compound & symmetry & system & theory & result \\
\hline
BeCdHgS3 & P3m1 & - & r2SCAN & mean atomic volume 21.8 Å3/atom \\
Zr2Rh2In & No. 127 & (100) surface, 11.2 Å thick layer & optB88-vdW & work function Φ 3.37 eV \\